1. Sn3Co2Te3 (space group R-3, rhombohedral), (01-12) surface plane, top layer a half layer of Sn, then Te and, on the other side, top layer a half layer of Sn, then 2 Te: r²SCAN mean surface excess energy per unit area 0.92 J/m^2, mean direction-averaged surface stress (tensile positive) 0.2 N/m